At the r²SCAN+rVV10 level, Cr2Lu3Cs5S10 (R-3m) shows a volume per atom of 25.4 Å^3/atom.

According to DFT (PBE), Au2Lu (I4/mmm) has a volume per atom of 20.3 Å^3/atom.